First-principles data

Q: What does r2SCAN-D4//ωB97X-D3(BJ) give for the gas-phase dissociative electron attachment e⁻ + ZrH → Zr + H⁻ (remark: not checked against measurements; a ground state's spin is unsure; an atom's spin-orbit lowering may be too small)?
A: The thermochemical threshold energy at 0 K is 2.21 eV.

Task: estimate the PBE0-D3(BJ)//ωB97X-D3(BJ) result for the gas-phase ion-pair formation e⁻ + Ir(PF3) → Ir⁺ + PF3⁻ + e⁻ (remark: not checked against measurements; a ground state's spin is unsure).
Answer: thermochemical threshold energy at 0 K 11.63 eV

Q: What does ωB97M-V//ωB97X-D3(BJ) give for the gas-phase dissociative electron attachment e⁻ + HfCp(NMe2)2 → HfCp(NMe2)⁻ + NMe2 (remark: not checked against measurements)?
A: The thermochemical threshold energy at 0 K is 3.60 eV.

Task: estimate the PBE0-D3(BJ)//ωB97X-D3(BJ) result for the dissociative (e,2e) reaction of gas-phase O2CH leading to neutral HCO and the O⁺ ion (parent molecule: the neutral radical of the formato ligand) (remark: not checked against measurements).
Answer: thermochemical threshold energy at 0 K 18.23 eV

Task: estimate the ωB97M-V//ωB97X-D3(BJ) result for the gas-phase dissociative ionization e⁻ + SiH2FI → SiH2I + F⁺ + 2 e⁻ (remark: not checked against measurements).
Answer: thermochemical threshold energy at 0 K 23.86 eV

Task: estimate the CCSD(T)//ωB97X-D3(BJ) result for the dissociative (e,2e) reaction of gas-phase GeClI3 leading to neutral GeI3 and the Cl⁺ ion (remark: not checked against measurements).
Answer: thermochemical threshold energy at 0 K 16.41 eV

Task: estimate the CCSD(T)//ωB97X-D3(BJ) result for dissociative ionization of gas-phase SnFBr2 by electron impact to give SnBr2⁺ + F + 2e⁻ (remark: not checked against measurements).
Answer: thermochemical threshold energy at 0 K 12.51 eV

Task: estimate the B2GP-PLYP-D3(BJ)//ωB97X-D3(BJ) result for the gas-phase dissociative electron attachment e⁻ + Ru(acac)(CO) → Ru(CO)⁻ + acac (acac: acetylacetonato) (remark: not checked against measurements; spin-contaminated).
Answer: thermochemical threshold energy at 0 K 2.82 eV

Q: What does ωB97M-V//ωB97X-D3(BJ) give for the gas-phase dissociative electron attachment e⁻ + SiH3(SMe) → SiH3⁻ + SMe (remark: not checked against measurements)?
A: The thermochemical threshold energy at 0 K is 2.16 eV.

Task: estimate the r2SCAN-D4//ωB97X-D3(BJ) result for the gas-phase dissociative ionization e⁻ + AcOEt → OAc⁺ (rearranged) + C2H5 + 2 e⁻ (parent molecule: ethyl acetate).
Answer: thermochemical threshold energy at 0 K 11.26 eV

Q: What does ωB97M-V//ωB97X-D3(BJ) give for the gas-phase ion-pair formation e⁻ + ZnEtI → ZnEt⁺ + I⁻ + e⁻ (remark: not checked against measurements)?
A: The thermochemical threshold energy at 0 K is 7.43 eV.

Q: What does ωB97M-V//ωB97X-D3(BJ) give for dissociative ionization of gas-phase CH2BrI by electron impact to give CHBrI⁺ + H + 2e⁻?
A: The thermochemical threshold energy at 0 K is 12.04 eV.

Q: What does PBE0-D3(BJ)//ωB97X-D3(BJ) give for the gas-phase dissociative electron attachment e⁻ + ZnMe2(OMe2) → ZnMe(OMe2)⁻ (as loosely held pieces) + CH3 (remark: not checked against measurements)?
A: The thermochemical threshold energy at 0 K is 2.32 eV.

Q: What does CCSD(T)//ωB97X-D3(BJ) give for the gas-phase dissociative ionization e⁻ + Si(O)HMe → Si(O)H⁺ (rearranged) + CH3 + 2 e⁻ (remark: not checked against measurements)?
A: The thermochemical threshold energy at 0 K is 9.85 eV.

Task: estimate the PBE0-D3(BJ)//ωB97X-D3(BJ) result for the gas-phase reaction e + SiF2(NH3) → NH3⁺ + SiF2 + 2e (remark: not checked against measurements).
Answer: thermochemical threshold energy at 0 K 10.74 eV

Q: What does B2GP-PLYP-D3(BJ)//ωB97X-D3(BJ) give for the gas-phase dissociative electron attachment e⁻ + SiMe2(NC4H8) → SiMe(NC4H8) + CH3⁻ (ligand: pyrrolidino) (remark: not checked against measurements)?
A: The thermochemical threshold energy at 0 K is 2.07 eV.